Q: What does DFT (PBEsol) give for randomly placed Mo atoms on Ti sites in TiSi2 in Fddd (6.2 per 100 lattice sites, or 19% of the Ti sites)?
A: The typical Mo–Mo NN distance is 4.16 Å, the typical d$_{NN}$(Mo→Ti) is 3.16 Å, the typical d$_{NN}$(Mo→Si) is 2.54 Å, the typical Ti–Ti NN distance is 3.16 Å, the typical d$_{NN}$(Ti→Si) is 2.53 Å and the typical Si–Si NN distance is 2.50 Å.